Computed values

We ran SevenNet-0 (machine-learned potential) on AgRh$_{5}$ (Cmmm) and found that its bulk modulus is 234 GPa.

We ran PBEsol on CdPd$_{5}$Zn$_{2}$ (P4/mmm) and found that its volume is 14.7 Å³ per atom.